Simulation summary

## SiC [P63mc], O on C's site at the Si core of the basal 90° Shockley partial, 4H polytype, Burgers vector 1/3⟨1-100⟩, line along ⟨11-20⟩, glide plane (0001), core structure: glide set, with the double-period reconstruction, one defect per 12.3 Å of line
HSE06 on r2SCAN geometries results
remark: the same calculation in r2SCAN missed its lab check in Si
dislocation binding energy for a Fermi level 0.6 eV above the valence band maximum, positive if attractive: 0.84 eV
dislocation binding energy for a Fermi level 2.91 eV above the valence band maximum, positive if attractive: 2.17 eV

## aqueous cleavage of the Si-O bond of SiH2(OSiH3)-OSiH3 (a cluster model of hydrogen silsesquioxane) by acid hydrolysis with H3O⁺, 3 further explicit waters, etchant at 1 mol/L, associative path
ωB97M-V/SMD//B3LYP-D4 results
remark: this method missed its lab check; probably too high, as the hydronium must stay beside the bond
free energy of activation ΔG_act (25 °C, max. rise from reactants or any prior minimum): 81.5 kJ mol⁻¹
lg(k/s⁻¹) per bond from Eyring theory at 25 °C and c(etchant) = 1 mol/L: -1.5
log10 of the dilute-limit bimolecular TST rate constant per bond in M⁻¹ s⁻¹ at 25 °C: -1.5

## gallium(III) nitride [P63mc], indium on the gallium sublattice at a threading mixed dislocation with b = 1/3⟨11-23⟩, Burgers vector 1/3⟨11-23⟩, line along [0001], glide plane (1-100), lowest core structure found, one defect per 10.4 Å of line
r2SCAN results
remark: this method missed its lab check in Si; may not be converged with the cell's size
Eb to the dislocation (q = 0, Eb > 0 attractive): 1.13 eV

## the reaction AlCpCl2* → AlCl2* + (Cp)* on Al-terminated θ-CuAl2(001)
harmonic transition-state theory on r2SCAN+rVV10//rev-vdW-DF2 results
remark: the same calculation in rev-vdW-DF2 missed its lab check on barriers
log10 of the forward rate constant in s⁻¹ at 200 °C: 8.0
log10 of the forward rate constant in s⁻¹ at 300 °C: 8.5
log10 of the forward rate constant in s⁻¹ at 400 °C: 8.9
300 °C reverse rate constant per site at unit coverages, log10(k/s⁻¹): 7.7
log10 γ at 300 °C, γ = reaction probability per gas-surface collision: 0.0

## gas-phase dissociative ionization e⁻ + Rh(C5Me5)(CO)2 → Rh(C5Me5)(CO) + CO⁺ + 2 e⁻
r2SCAN-D4//ωB97X-D3(BJ) results
remark: not checked against measurements; a ground state's spin is unsure
thermodynamic energy threshold E_thr at 0 K: 16.39 eV

## the reaction Pt(MeCp)(CH3)3* → Pt(cyclo[C(CH2)CHCHCHCH])(CH3)3* + H* on Si-terminated PtSi(011) (axes b < a < c)
rev-vdW-DF2 results
r(C···H) of the scissile bond in the transition structure: 1.60 angstrom
ν_imag of the transition state (magnitude, slab frozen): 759 cm^-1
total net Bader charge of the adsorbed species in the TS geometry: -0.65 e
zero-point vibrational energy correction to the forward reaction barrier: -0.18 eV

## wurtzite GaN with Gd on 33.3% of the cation sites, (0001) film at +3% biaxial strain, one quasi-random Ga32Gd16N48 cell
r2SCAN results
remark: not checked against measurements
electromechanical coupling factor kt²: 11.1 %

## reduced-density amorphous InGaZnO4 (ρ = 5.53 g cm⁻³), In atom (neighbours O at 2.08, 2.12, 2.15, 2.22 and 2.31 Å; H at 1.91 Å; nearest metal Zn at 3.12 Å; 1.91 Å from the defect) at an O vacancy holding two H (charge +2; as one H on metal and a hydroxyl; the missing O was bonded to 4 In; nearest metals In at 2.3 Å, In at 2.3 Å, In at 2.3 Å, In at 2.6 Å and Ga at 3.6 Å)
r2SCAN results
remark: not checked against measurements; a learned potential made the glass; without the cell's charged background, about 0.2 eV higher per unit of positive charge; with the core hole its sign may differ
initial-state In 1s core-level shift (CLS) from the mean In binding energy in the defect-free film: 0.28 eV
initial-state chemical shift of the In 1s XPS binding energy from the same atom's defect-free value: 0.77 eV

## the reaction HCOOH* → HCOO* + H* on Rh(111) precovered with 9.9 CO per nm², 1.01 nm² cell
harmonic transition-state theory on rev-vdW-DF2 results
remark: this method missed its lab check on clean surfaces' barriers; the barrier may be too high, as the path starts above the reactants' lowest state; any barrier to entering the layer is left out
log10 of the unblocked reaction probability per gas-surface encounter at 300 °C (no blocking by the layer): -3.8

## cyclo[CH2CH2CH2CH2CH2CH2] adsorbed on Si-terminated hexagonal MoSi2(10-11)
r2SCAN+rVV10//rev-vdW-DF2 results
remark: the same calculation in rev-vdW-DF2 missed its lab check on binding energies
G_ads (harmonic), 10 Pa, 200 °C: 0.63 eV
G_ads (harmonic), 10 Pa, 300 °C: 0.85 eV
G_ads (harmonic), 10 Pa, 400 °C: 1.06 eV

## gaseous MoO2(OH), name: hydroxodioxomolybdenum
ωB97M-V//ωB97X-D3(BJ) results
remark: not checked against measurements
IE_v: 9.35 eV
AIE: 9.05 eV
VEA: 1.75 eV
adiabatic electron affinity (AEA): 1.98 eV
VDE (anion): 2.11 eV

## O3 adsorbed on monolayer MoS2 (freestanding), coverage 0.72 per nm², reacted: split into O (on S) and O2 (unbound), 1 O-O bond opened
RPBE-D3//r2SCAN+rVV10 results
remark: not checked against measurements; other products may be lower
reactive chemisorption energy, gas-phase reference (negative = exothermic): -2.07 eV

## adsorbate-free amorphous Al2O3, HfCl4 adsorbed, 1.11 nm² cell, gas at 10 Pa
transition-state theory on optB88-vdW//r2SCAN+rVV10 results
remark: not checked against measurements; one patch of a glass that a learned potential made
log10(equilibrium coverage) of the molecularly adsorbed species at 250 °C, as a fraction of sites and with reactions neglected: 0.0

## am-Ga2O3, O atom (neighbours Ga at 1.84 Å (which has 4 O), Ga at 1.87 Å (4 O), Ga at 2.08 Å (5 O); 3.33 Å from the defect) at an O vacancy (charge +2; the missing O was bonded to 3 Ga; nearest metals Ga at 2.2 Å, Ga at 2.3 Å, Ga at 2.7 Å, Ga at 3.3 Å and Ga at 3.8 Å)
LAK with a full core hole on r2SCAN geometries results
remark: such values missed their lab check; a learned potential made the glass
O K-edge XAS onset shift vs. the same atom in the defect-free structure: 0.60 eV
O K-edge NEXAFS centroid shift referenced to the same atom without the defect: -0.16 eV

## gaseous TaHCl3, name: trichlorohydridotantalum
binary-encounter-Bethe (BEB) theory on Hartree-Fock orbitals with an ωB97M-V threshold results
remark: not checked against measurements; Hartree-Fock's electronic state may differ from DFT's
kiz (Maxwellian, Te = 2 eV): 3.3e-16 m³/s
kiz (Maxwellian, Te = 3 eV): 2.5e-15 m³/s
kiz (Maxwellian, Te = 5 eV): 1.7e-14 m³/s
kiz (Maxwellian, Te = 10 eV): 9.3e-14 m³/s

## Si(100)-(2×1), with one F on each dimer atom, etch step (*O)(*Si)(*SiF)SiF + HF(g) → (*Si)(*SiF)SiF2···*OH (HF adding across the Si-O back bond; O inserted in one of its back bonds), 1.18 nm² cell
rev-vdW-DF2//r2SCAN+rVV10 results
remark: not checked against measurements
initial-state adsorption energy Ead (negative for binding): -0.37 eV
ΔE_rxn from isolated reactants to product: 0.24 eV
energy of reaction from isolated reactants to product at the most favorable site sampled: 0.03 eV

## the aqueous cleavage of the Si-Br bond of SiH(SiH3)2-Br (a cluster model of silicon after a halogen's etch) by water (helped by HF), 3 further explicit waters, etchant at 1 mol/L, associative path
B3LYP-D4/C-PCM results
remark: this method missed its lab check; rough, as its top isn't a saddle
Gibbs free energy rise ΔG (25 °C, between the two barrier-defining points of ωB97M-V): 36.7 kJ mol⁻¹

## MgAl2Si2 [P-3m1], r2SCAN structure
LAK + Boltzmann transport with a constant mean free path results
remark: the same calculation in r2SCAN missed its lab check
ordinary Hall effect (OHE) coefficient in a weak a-axis magnetic field at 295 K (negative for electrons): 15.3 ×10⁻¹⁰ m³/C
RH (ordinary, B → 0, B ∥ c, T = 295 K, negative if electron-like): -17.8 ×10⁻¹⁰ m³/C
orientationally averaged weak-field ordinary Hall coefficient at 295 K: 4.27 ×10⁻¹⁰ m³/C

## [TaF(OH)5]⁻ in aqueous solution, octahedral, singlet
ωB97M-V/SMD//B3LYP-D4 with no outer waters results
tantalum–fluorine Wiberg bond order (WBO): 0.60
lowest Ta–OH Wiberg bond index: 0.70
largest Ta–O(hydroxo) Wiberg bond index: 0.80

## SiO2 on Si(001) (model 2), O atom (bonded to 2 Si at 1.61 to 1.62 Å with an angle of 170°; 2.3 Å from the defect's centre; 2.1 Å into the amorphous SiO2 from the interface) at an O vacancy (charge 0; 0.2 Å into the amorphous SiO2 from the interface) in a stack
PBEsol ΔSCF on HSE06 geometries results
remark: atoms' shifts narrowly missed their lab check; one small model of the interface
change in the same atom's O 1s binding energy on introducing the defect: -0.26 eV
initial-state O 1s binding energy shift relative to the same atom in the defect-free structure: 0.14 eV
final-state component of the O 1s CLS vs. the same atom in the defect-free cell: -0.40 eV

## gas-phase dissociative electron attachment e⁻ + GaMe(NH3) → Ga(NH3) + CH3⁻
B2GP-PLYP-D3(BJ)//ωB97X-D3(BJ) results
remark: not checked against measurements
thermodynamic energy threshold E_thr at 0 K: 2.64 eV

## Mn–Rh pair (neutral atoms, isolated), lowest electronic state found, the interaction energy over the bare nuclei's repulsion
scalar-relativistic r2SCAN results
remark: not checked against measurements
Coulomb screening function at an internuclear distance of 2 Å: -0.000232

## TiNCl2* dissociation into TiCl2* and N* on the N/Ti-terminated TiN(100) surface
harmonic transition-state theory on r2SCAN+rVV10//rev-vdW-DF2 results
remark: the same calculation in rev-vdW-DF2 missed its lab check on barriers
log10 of the forward rate constant in s⁻¹ at 200 °C: -18.8
log10 of the forward rate constant in s⁻¹ at 300 °C: -13.2
log10 of the forward rate constant in s⁻¹ at 400 °C: -9.3
300 °C reverse rate constant per site at unit coverages, log10(k/s⁻¹): 11.5

## decomposition of surface-bound MoF5 to surface-bound MoF4 and F on Mo(110) with 23.2 coadsorbed B atoms per nm², 1.12 nm² cell
harmonic transition-state theory on optB88-vdW//rev-vdW-DF2 results
remark: the same calculation in rev-vdW-DF2 missed its lab check on clean surfaces' barriers; the saddle has no imaginary mode on a rigid slab
log10 γ at 300 °C, γ = reaction probability per gas-surface collision: 0.0